α-quartz SiO2, complex formed by a Sn-for-Si substitution and the H interstitial, charge 0, spin 1/2, about C1 symmetry, nucleus: O with 2 Si at 1.62 Å, 3.4 Å from the atom with the most spin
functional: DD-PBE0 on HSE06 geometries
¹⁷O A_iso: -7.62 MHz
b(¹⁷O) in A∥ = a + 2b: -1.33 MHz
¹⁷O quadrupole coupling constant: -5.42 MHz
spin-up minus spin-down electron count in the atom's Voronoi cell: 0.019 electrons

a-InGaZnO (In:Ga:Zn = 3:1:1), In atom (neighbours O at 2.06, 2.09, 2.29 and 2.30 Å; H at 1.79 Å; nearest metal Zn at 3.14 Å; 1.79 Å from the defect) at an O vacancy holding one H (charge 0; as H on metal; the missing O was bonded to 4 In; nearest metals In at 2.1 Å, In at 2.1 Å, In at 2.6 Å, In at 2.6 Å and In at 2.9 Å)
functional: LAK on r2SCAN geometries
remark: a learned potential made the glass; it may ionize in a larger cell; this form is never the stable one in HSE06
s-projected atomic spin population (PAW sphere): 0.016 electrons
atomic p spin population (PAW sphere): 0.016 electrons
on-site d spin population (PAW sphere): 0.002 electrons

aqueous [YF2(OH)(H2O)4] complex, capped octahedral, singlet
functional: ωB97M-V/SMD//B3LYP-D4 with no outer waters
intrinsic atomic orbital (IAO) charge of the Y atom: 1.42 e
mean q_IAO per F ligand: -0.67 e
IAO charge per coordinated H2O (avg.): 0.13 e
net charge of the coordinated OH group in the intrinsic atomic orbital basis: -0.62 e
q_IAO(most positive H): 0.429 e

Li (Fm-3m)
functional: r²SCAN
unit cell dimension a: 4.3806 Å
experimental value: a = 4.388 Å (γ, fcc, cold-worked, below -201 C)

gaseous InH2(PH3), name: dihydrido(phosphine)indium
functional: ωB97M-V//ωB97X-D3(BJ)
In 5p weight in the excess-electron MO of the relaxed anion: 49 %
In 5s weight in the excess-electron MO of the relaxed anion: 28 %
H 1s weight in the excess-electron MO of the relaxed anion: 19 %
rms radius of the added electron's orbital at the anion equilibrium geometry: 2.1 Å

NH2/NH-terminated β-Si3N4(0001) (6.0 NH2 nm⁻², 6.0 NH nm⁻²), band of the umbrella of SiH3 bonded to N (mixed with the antisymmetric deformation of SiH3 bonded to N; one mode per cell) at the reacting site after the step N-H* + SiH3(NiPr2) → N-SiH3* + HNiPr2, supercell cross-section 1.5 nm²
functional: r2SCAN+rVV10
remark: such values missed their lab check in r2SCAN+rVV10; the product may have lower forms
harmonic vibrational wavenumber ν̃: 1001 cm-1

reaction 1/2 TiSi2(s) + SiH2I2(g) → 2 Si(s) + 1/2 TiI4(g) + H2(g)
functional: RPBE//rev-vdW-DF2
remark: this method missed its lab check, putting depositions too far uphill
electronic energy change of the reaction, ΔE: -0.18 eV
thermodynamic driving force as ΔG of reaction at 200 °C, each gas at 1 bar: -0.37 eV
thermodynamic driving force as ΔG of reaction at 300 °C, each gas at 1 bar: -0.41 eV
thermodynamic driving force as ΔG of reaction at 400 °C, each gas at 1 bar: -0.44 eV

InGaZnO4 (amorphous), O atom (bonded to 2 In and 1 Ga; 3.57 Å from the defect) at an O vacancy (charge 0; the missing O was bonded to 2 In and 1 Ga; nearest metals Ga at 1.7 Å, In at 1.9 Å, In at 2.7 Å, In at 3.5 Å and In at 3.6 Å)
functional: r²SCAN
remark: not checked against measurements; a learned potential made the glass; with the core hole its sign may differ
initial-state oxygen 1s core-electron binding energy minus its mean value in the film without defects: 0.03 eV
defect-induced initial-state shift in the O 1s binding energy of the same atom: 0.04 eV

O interstitial near the amorphous Al2O3/amorphous InGaZn4O7 interface, 2.3 Å into the amorphous Al2O3 from interface 2, bonded to 3 Al at charge 0, bonded to 3 Al at charge -2, Fermi level at the VBM of amorphous InGaZn4O7, against O2 molecules
functional: r²SCAN
remark: one site in one model; the defect moves or rebonds away from this site; not converged with the cell's size; not checked against measurements
ΔHf (q = -1): 1.26 eV
ΔHf (q = -2): 1.87 eV

substitutional Ga atom in the top layer of Nb(110)
functional: BEEF-vdW on rescaled rev-vdW-DF2 geometries
remark: the same calculation in rev-vdW-DF2 missed its lab check on pure metals
substitution energy of Ga for Nb (Ga referenced to gas-phase GaH3 minus 3/2 H2, Nb to solid Nb): -2.49 eV
E_seg (vs. equivalent site 4.6 Å deep, negative when this site is preferred): -0.47 eV

gaseous SiH3(OAc), name: (acetato)silane
functional: ωB97X-D3(BJ)
charge on the Si atom from Hirshfeld population analysis (HPA): 0.40 e
Hirshfeld partial charge of each terminal H ligand at the Si center: -0.07 e
Hirshfeld charge on the acetato ligand: -0.19 e

C substituting for Si at the coincidence interface of tetragonal MoSi2(110) with β-Si3N4(0001), most stable site, solute coverage 1 atom per 0.53 nm², 3:1 coincidence cell, 29.9° rotation, Si3N4 strained 3.1% and 2.8%
functional: r²SCAN
remark: an idealized interface, with no sites tried inside the Si3N4
shortest C-Si distance from the solute: 1.92 Å
shortest C-Mo distance from the solute: 2.06 Å
C solute charge from Bader analysis: -1.63 e
Voronoi volume of the C solute: 12.6 Å^3

180° domain wall on the (010) plane of Pca2_1 HfO2, with the tetragonal pattern reversed and the polar layers shifted by half a cell, at -2% biaxial strain across the polar axis
functional: r²SCAN
remark: not checked against measurements
domain wall formation energy (DWE): 375.5 mJ/m²
domain-wall migration barrier for a one-step shift of the whole wall, with O staying in its cation tetrahedron: 396.0 mJ/m²
cross-wall polarization change (O staying in its cation tetrahedron): 117.5 μC/cm²

Si(110), with one H on each top Si atom, etch step (*Si)(*SiH)SiF2 → the surface without it + SiF2(g) (SiF2 leaving; once the site has reacted with 1 HF), 1.25 nm² cell
functional: r2SCAN+rVV10
zero-point correction to the activation barrier: -0.05 eV
zero-point correction to the reaction energy (to the separated products): -0.09 eV

AlN(10-10), with one NH2 on each top Al and one H on each top N, reaction N-H* + GaMe3 → N-GaMe2* + CH4 (first ligand exchange), 0.93 nm² cell
functional: RPBE//r2SCAN+rVV10
remark: not checked against measurements
energy of adsorption of the unreacted species (exothermic taken as negative): 0.23 eV
reaction energy from separated reactants to separated products: -0.24 eV
final-state energy with the by-product desorbed, referenced to the isolated reactants (best site found): -0.58 eV
pre-desorption reaction energy E_rxn (vs. separated reactants): 0.04 eV

vacuum-separated ZrO2 (101) slab containing 4 cation planes and constructed from the tetragonal structure (space group P42/nmc), pristine surface, indexed using lattice parameters 3.6, 3.6 and 5.2 Å
functional: one-shot HSE06 on r2SCAN+rVV10 orbitals and geometries
remark: not checked against measurements
surface energy σ (mean of both faces): 1.16 J/m2
energy with respect to the bulk monoclinic (P21/c) phase: 507.2 meV per cation
polymorph energy of the bulk from which the slab was cut, measured from the monoclinic (P21/c) bulk: 96.6 meV per cation

clean (0001) surface of ruthenium, MoCl5 adsorbed on a full inhibitor layer of (dimethylamino)trimethylsilane (bound by SiMe3(NMe2) → SiC5H14N* + ½ H2; 1.9 per nm²), simulation cell cross-section 1.57 nm²
functional: transition-state theory on optB88-vdW//r2SCAN+rVV10
remark: not checked against measurements; the inhibitors move aside, over an unknown barrier; with estimated vibrations
Arrhenius desorption activation energy of the intact molecule at 400 °C: 4.47 eV
lg(k_des/s⁻¹), molecular desorption, T = 250 °C: -24.5
lg(k_des/s⁻¹), molecular desorption, T = 400 °C: -14.9
lg(k_des/s⁻¹), molecular desorption, T = 550 °C: -8.8

P42/mnm phase of SnO2 in which germanium substitutes for 3.12% of the tin atoms (8.6×10²⁰ dopants per cm³), regularly spaced neutral dopants, constrained to the pristine r2SCAN cell, no SO coupling
functional: HSE06 on r2SCAN geometries
remark: not checked against measurements
number of free carriers per dopant atom in the host bands: 0.00
calculated band gap Eg of the undoped host: 2.827 eV
calculated Eg between filled and empty bands (doped supercell, sampled k-points): 2.725 eV

amorphous In-Ga-Zn oxide (In:Ga:Zn = 4:2:3), In atom (bonded to 6 O; 3.25 Å from the defect) at interstitial H (charge +1; as a hydroxyl; nearest metals In at 2.6 Å, In at 2.7 Å, Zn at 2.9 Å, In at 3.2 Å and In at 3.3 Å)
functional: LAK on r2SCAN geometries
remark: such values missed their lab check, which had only other elements; a learned potential made the glass
¹¹⁵In C_Q: -95 MHz

cyclo[CH2CH2CH2CHCH](ads) on Al3Sc(111), Al/Sc-terminated
functional: detailed balance with unit sticking on optB88-vdW//rev-vdW-DF2
remark: the same calculation in rev-vdW-DF2 missed its lab check on binding energies
log10 k_des (s⁻¹) at 200 °C: 9.0
log10 k_des (s⁻¹) at 300 °C: 10.5
log10 k_des (s⁻¹) at 400 °C: 11.5

the reaction CH2CH2OH* → CH2CHOH* + H* on Co(0001)
functional: r2SCAN+rVV10//rev-vdW-DF2
remark: the same calculation in rev-vdW-DF2 missed its lab check
activation barrier relative to the adsorbed reactant: 0.39 eV

InF3 surface with (01-12) orientation, reaction InI2* + F* + SiI4(g) → InI3* + SiFI3(g) at a top In atom (originally bonded to 6 F), 1.17 nm^2 surface supercell
functional: ωB97M-V//r2SCAN+rVV10
remark: not checked against measurements; a state may be metastable
reaction energy for uptake of the ligand: -0.52 eV

N-doped tetragonal (P42/nmc) HfO2 with N on 3.12% of anion sites and charge-compensating O vacancies on 1.56% of O sites, Hf32O61N2 supercell, zero stress
functional: r2SCAN+rVV10
remark: the tetragonal cell is distorted, and is tetragonal only on average; the atoms moved further after the cell was relaxed, which leaves some stress
ECN of Hf: 6.6
mean bond length around Hf: 2.135 Å
ECN of O: 3.3
mean bond length around O: 2.135 Å
ECN of N: 3.9
mean bond length around N: 2.141 Å

elementary step Ti(HI)(NH)* → Ti(NH)* + HI* on TiN(100) with mixed N/Ti termination
functional: RPBE//rev-vdW-DF2
remark: the top lies below the separated reactants or products
activation barrier relative to the adsorbed reactant: 0.49 eV